DFT results

PBE+D3(BJ) run on ReSSe (#186) finished: volume = 17.9 Å3/atom